{"compound": "2H-WS2", "space_group": "P63/mmc", "system": "C on S's site next to a vacancy of S, 2H polytype, at the measured lattice, charge 0, C3v symmetry", "method": "HSE06", "mean distance from C to 3 W neighbours (for the defect's C) [Å]": 1.962}